Crystal, Symmetry, Case, Theory, Remark, Result
In₃Ag₂ (100) surface, C2/m, 9.0 Å thick film, TM, -, density of states N(E) averaged over approximately EF ± 0.2 eV 0.450 states/eV per atom
Zr2N, I41/amd, "(001) surface, 11.9 Å film", HSE06, -, density of states N(E) averaged over approximately EF ± 0.2 eV 0.372 states/eV per atom
Sn₂Ir₂Ca (110) surface, P4/nmm, 8.7 Å thick film, LDA, -, density of states N(E) averaged over approximately EF ± 0.2 eV 0.574 states/eV per atom
Ti2VGe2, P4/mbm, "(101) surface, 10.8 Å film", r2SCAN, -, density of states N(E) averaged over approximately EF ± 0.2 eV 0.680 states/eV per atom
Zr4Ag, I4/m, "(101) surface, 10.7 Å film", BEEF-vdW, -, density of states N(E) averaged over approximately EF ± 0.2 eV 1.257 states/eV per atom
InAg₂ (001) surface, I4₁/amd, 12.6 Å thick film, HSE06, -, density of states N(E) averaged over approximately EF ± 0.2 eV 0.304 states/eV per atom
BiUTe (100) surface, P4/nmm, 10.9 Å thick film, LDA, -, density of states N(E) averaged over approximately EF ± 0.2 eV 3.123 states/eV per atom; spin polarisation near the Fermi level 94.48 %; largest single-site spin moment (m_max) 2.390 μB
PdV₄, Fmmm, -, HSEsol, -, density of states N(E) averaged over approximately EF ± 0.2 eV 0.818 states/eV per atom
ZnPd₆La₂ (101̄0) surface, P3̄m1, 9.9 Å thick film, rev-vdW-DF2, -, density of states N(E) averaged over approximately EF ± 0.2 eV 0.374 states/eV per atom
In₂Ti₆N (101̄0) surface, P3̄m1, 5.1 Å thick film, r2SCAN, -, density of states N(E) averaged over approximately EF ± 0.2 eV 1.581 states/eV per atom
TiPdIn, P63/mmc, "(10-10) surface, 8.0 Å film", r2SCAN+D3(BJ), doubtful, density of states N(E) averaged over approximately EF ± 0.2 eV 1.055 states/eV per atom
AlPd₂LaMg (100) surface, P4/nmm, 8.5 Å thick film, MVS, -, density of states N(E) averaged over approximately EF ± 0.2 eV 0.609 states/eV per atom